Simulation summary

* Si(110), with one H on each top Si atom, after replacing 0.8 H per nm² by Cl, reaction H(surface) + HCl(g) → Cl(surface) + H2(g), 1.25 nm² cell: r²SCAN+rVV10 (remark: this method missed its lab check on metals) mean reaction energy (from zero up to this coverage) -0.84 eV
* hydroxyl-terminated monoclinic-phase HfO$_2$($\bar{1}$11) carrying 2.3 singly coordinated and 2.3 bridging OH groups per nm², after 1.5 OH groups per nm² were each replaced by one Br, reaction OH(surface) + 1/2 Br2(g) → Br(surface) + 1/2 O2(g) + 1/2 H2(g), 1.31 nm² cell: r²SCAN+rVV10 (remark: not checked against measurements) mean reaction energy (from zero up to this coverage) 1.31 eV
* initially clean Ge(100)-p(2×2) with buckled dimers after adsorption of 4.7 Cl atoms per nm², reaction Cl(g) → Cl(surface), 1.28 nm² cell: HSE06//r²SCAN+rVV10 (remark: r2SCAN+rVV10 missed its lab check on metals) mean reaction energy (from zero up to this coverage) -3.37 eV
* copper (111) surface, bare before adsorption, with 13.7 × 10¹⁴ N atoms/cm² adsorbed, reaction 1/2 N2(g) → N(surface), 0.66 nm² cell: rev-vdW-DF2//r²SCAN+rVV10 (remark: r2SCAN+rVV10 missed its lab check; a rebuilt layer, which a real surface needn't reach) mean reaction energy (from zero up to this coverage) 1.10 eV, mean reaction energy (from 9.1 per nm² up to this coverage) 1.44 eV
* monoclinic ZrO$_2$ with 3.0 S-for-O substitutions per nm² on its originally clean ($\bar{1}$11) facet, reaction O(surface) + 1/2 S2(g) → S(surface) + 1/2 O2(g), 1.33 nm² cell: RPBE//r²SCAN+rVV10 (remark: not checked against measurements) mean reaction energy (from zero up to this coverage) 1.60 eV
* NiO(100), initially unterminated, after 0.7 O/nm² were exchanged for 2 Cl each, reaction O(surface) + Cl2(g) → 2 Cl(surface) + 1/2 O2(g), 1.38 nm² cell: rev-vdW-DF2//r²SCAN+rVV10 (remark: not checked against measurements) mean reaction energy (from zero up to this coverage) -0.78 eV
* molybdenum (110) surface, bare before adsorption, with 7.2 × 10¹⁴ Cl atoms/cm² adsorbed, reaction HCl(g) → Cl(surface) + 1/2 H2(g), 0.84 nm² cell: r²SCAN+rVV10 (remark: this method missed its lab check) mean reaction energy (from zero up to this coverage) -2.18 eV
* rearranged fluorinated rutile TiO$_2$(110) with F at terminal and bridging sites, after HF adsorption to a coverage of 7.0 nm⁻², reaction HF(g) → HF(surface, split or whole), 1.15 nm² cell: r²SCAN+rVV10 (remark: not checked against measurements; a rebuilt layer, which a real surface needn't reach; sensitive to the slab's thickness) mean reaction energy (from zero up to this coverage) -0.94 eV, mean reaction energy (from 5.2 per nm² up to this coverage) -0.74 eV
* β-Si3N4(0001) with 6.0 NH2 and 6.0 NH per nm², after replacing 2.0 NH2 per nm² by F, reaction NH2(surface) + 1/2 F2(g) → F(surface) + 1/2 N2(g) + H2(g), 1.50 nm² cell: rev-vdW-DF2//r²SCAN+rVV10 (remark: not checked against measurements) mean reaction energy (from zero up to this coverage) -2.87 eV
* initially bare Al(100), after adsorbing 12.6 O per nm², reaction O(g) → O(surface), 1.27 nm² cell: r²SCAN+rVV10 (remark: this method missed its lab check; a rebuilt layer, which a real surface needn't reach) mean reaction energy (from zero up to this coverage) -7.91 eV
* initially bare GaN(10-10), after replacing 4.1 N per nm² by 3 Cl each, reaction N(surface) + 3 HCl(g) → 3 Cl(surface) + NH3(g), 0.99 nm² cell: HSE06//r²SCAN+rVV10 (remark: not checked against measurements; a rebuilt layer, which a real surface needn't reach) mean reaction energy (from zero up to this coverage) -3.17 eV, mean reaction energy (from 3.0 per nm² up to this coverage) -2.54 eV
* (0001) surface of α-Al$_2$O$_3$ with 10.2 HCl per nm² adsorbed on the clean surface, reaction HCl(g) → HCl(surface, split or whole), 1.37 nm² cell: r²SCAN+rVV10 (remark: not checked against measurements; a rebuilt layer, which a real surface needn't reach) mean reaction energy (from zero up to this coverage) -1.28 eV, mean reaction energy (from 7.3 per nm² up to this coverage) -0.54 eV
* SiO$_2$(0001) (α-quartz, 9.7 geminal silanols per nm² as prepared) after adsorption of HCl to a coverage of 1.4 per nm², reaction HCl(g) → HCl(surface, split or whole), 1.44 nm² cell: r²SCAN+rVV10 (remark: not checked against measurements) mean reaction energy (from zero up to this coverage) -0.32 eV, mean reaction energy (from 0.7 per nm² up to this coverage) -0.32 eV
* hydroxylated rutile SnO2(110), with 4.7 terminal OH and 4.7 bridging OH per nm², after adsorbing 3.1 HCl per nm², reaction HCl(g) → HCl(surface, split or whole), 1.29 nm² cell: r²SCAN+rVV10 (remark: not checked against measurements; sensitive to the slab's thickness) mean reaction energy (from zero up to this coverage) -1.09 eV, mean reaction energy (from 1.6 per nm² up to this coverage) -1.00 eV
* (0001) surface of AlN, three quarters of its topmost aluminum atoms capped by NH$_2$ and the remainder by NH$_3$, after exchanging 9.0 NH$_2$ per square nanometer for fluorine, reaction NH2(surface) + HF(g) → F(surface) + NH3(g), 1.00 nm² cell: RPBE//r²SCAN+rVV10 (remark: not checked against measurements; the polar slab has an unscreened field) mean reaction energy (from zero up to this coverage) -1.58 eV, mean reaction energy (from 6.0 per nm² up to this coverage) -1.25 eV
* O/TiN(100) with 5.6 O atoms nm⁻² adsorbed on the originally clean surface, reaction H2O(g) → O(surface) + H2(g), 0.71 nm² cell: rev-vdW-DF2//r²SCAN+rVV10 (remark: not checked against measurements; a rebuilt layer, which a real surface needn't reach) mean reaction energy (from zero up to this coverage) -0.71 eV
* initially bare Si0.5Ge0.5(100), with buckled dimers (p(2×2)), after adsorbing 4.9 F per nm², reaction F(g) → F(surface), 1.23 nm² cell: rev-vdW-DF2//r²SCAN+rVV10 (remark: r2SCAN+rVV10 missed its lab check on metals; a rebuilt layer, which a real surface needn't reach; one random arrangement of the alloy) mean reaction energy (from zero up to this coverage) -5.44 eV
* MgO(100) slab with 5.7 HCl per nm² adsorbed on its originally bare surface, reaction HCl(g) → HCl(surface, split or whole), 1.41 nm² cell: rev-vdW-DF2//r²SCAN+rVV10 (remark: not checked against measurements; a rebuilt layer, which a real surface needn't reach) mean reaction energy (from zero up to this coverage) -1.17 eV, mean reaction energy (from 2.8 per nm² up to this coverage) -1.10 eV